r²SCAN predicts that Eu2Be2GeO7 in P-421m has a Be–O nearest-neighbor distance of 1.57 Å, a Ge–O nearest-neighbor distance of 1.75 Å and a Eu–O nearest-neighbor distance of 2.31 Å.
r2SCAN+rVV10 predicts that FrRb2As (francium rubidium arsenide) in Cmcm has a worst-axis resistivity scaling figure of merit ρ_0 × λ of 524 ×10⁻¹⁶ Ω m².
r²SCAN gives LaCrOS2 in Pnma a CBM effective mass of 1.10 m_e.
r2SCAN+rVV10 predicts that CsAuUTe3 (cesium gold uranium telluride) in Cmcm has a CBM effective mass of 2.30 m_e.